Q: What does r2SCAN+rVV10 give for GaN(0001), with three F for every four top Ga atoms, after adsorbing 1.9 HF per nm² (1.05 nm² cell) (remark: a rebuilt layer, which a real surface needn't reach; the polar slab has an unscreened field)?
A: The number of broken back bonds per cell is 5.